First-principles data

According to r²SCAN+rVV10, one He atom in In₂O₃ in non-crystalline form (at one cell's bottleneck, in a ring of 3 In and 3 O atoms, centred 1.84 Å from the nearest atom of the undisturbed glass, closest contact He to O 1.99 Å, at the transition state) (remark: a learned potential made the glass; bonds of the glass change) has a Bader charge on He of -0.05 e, a largest single-atom displacement of the glass network of 0.45 Å and a glass deformation energy E_def of 0.40 eV.